Simulation summary

At the DFT (PBEsol) level, In₇P₄Sb₃ (No. 160) shows a calculated band gap of 0.00 eV. At the DFT (PBEsol) level, VRh (No. 65) (-3% biaxial strain parallel to (001), zero out-of-plane strain) shows a calculated band gap of 0.00 eV. According to HSE06@PBE, Al₄TeSe₂S (No. 156) has a calculated band gap of 1.32 eV. According to B1WC, Ag4SiGeS6 (P1) has a calculated band gap of 1.93 eV. According to HSE06 hybrid DFT, Sr2Ga2Bi (Cmmm) (+3% biaxial strain in the (001) plane, other dimensions held) has a calculated band gap of 0.00 eV. According to r2SCAN meta-GGA, RbFeGaF₆ (No. 149) (remark: doubtful: the cells may be in different spin or electronic states, so their differences needn't come from the stated change) has a calculated band gap of 1.11 eV. According to r²SCAN0, Cu₂CdSnTe₄ (No. 121) (+3% axial strain in the [100] direction) has a calculated band gap of 1.35 eV. At the TM level, Ti₂V₂CN₃ (No. 65) shows a calculated band gap of 0.00 eV. At the vdW-DF-cx level, a sheet of CdSn5O6 shows a calculated band gap of 1.53 eV. According to r2SCAN meta-GGA, Ta₃V₄ (No. 139) has a calculated band gap of 0.00 eV. According to HSE06 hybrid DFT, KTmO₂ (No. 166) has a calculated band gap of 0.00 eV. According to HSE06 hybrid DFT, Ag₂Li₂TiS₄ (No. 121) (+2% axial strain in the [001] direction) has a calculated band gap of 3.00 eV. At the HSE06 hybrid DFT level, Zr₃Pt (No. 63) shows a calculated band gap of 0.00 eV. According to r2SCAN meta-GGA, NiAg₃InBi (No. 156) has a calculated band gap of 0.00 eV. At the HSE06 hybrid DFT level, Sn4Pb2STe5 (P3m1) (-1.5% uniaxial strain along [11-20]) (remark: doubtful: the cells may differ in a second way, such as a distortion that only some of them made, so their differences needn't come from the stated change) shows a calculated band gap of 0.43 eV. At the HSE12s level, V4ZnC2As (P-6m2) (+1.5% uniaxial strain along [11-20], other dimensions held) shows a calculated band gap of 0.00 eV. According to HSE06 hybrid DFT, inverse spinel Mg₂TiO₄ (No. 74) has a calculated band gap of 4.35 eV. At the r2SCAN meta-GGA level, LuNiAl₂ (No. 63) shows a calculated band gap of 0.00 eV. At the HSE12 level, Zr₃TiAs₄ (No. 156) (external pressure of 5 GPa) shows a calculated band gap of 0.00 eV. According to HSE06@PBE, InAlS₃ (No. 194) ((101̄0) in-plane biaxial strain of +1%) has a calculated band gap of 2.08 eV. According to HSE06 hybrid DFT, Mg6MnO8 (Fm-3m) (+0.5% uniaxial strain along [001]) has a calculated band gap of 4.16 eV. At the BLYP level, CaMgSn₂O₆ (No. 31) shows a calculated band gap of 2.37 eV. At the r2SCAN meta-GGA level, Ba₂CoNbO₆ (No. 225) (using the Sr₂CoNbO₆ cell parameters) (remark: doubtful: two programs disagree under PBEsol) shows a calculated band gap of 1.48 eV. According to TASK, Sr₃As₂ (No. 164) has a calculated band gap of 1.50 eV. According to GW (G0W0@PBE), LiScO₂ (No. 166) has a calculated band gap of 5.27 eV. According to HSEsol, CsSrBi (No. 129) (external pressure of 2 GPa) has a calculated band gap of 1.53 eV. At the revPBE0 level, Rb2AgP (Cmcm) shows a calculated band gap of 2.49 eV. At the HSE06 hybrid DFT level, RbCaSbBr₆ (No. 162) shows a calculated band gap of 1.76 eV. According to DD-r²SCANH, KMgIrCl₆ (No. 149) has a calculated band gap of 5.56 eV. According to HSE06 hybrid DFT, MnSn₂ (No. 140) has a calculated band gap of 0.00 eV. At the r2SCAN meta-GGA level, BaSr₂MgAs₂O (No. 107) shows a calculated band gap of 1.58 eV. According to DFT-LDA, Pd₂In₃ (No. 164) has a calculated band gap of 0.00 eV.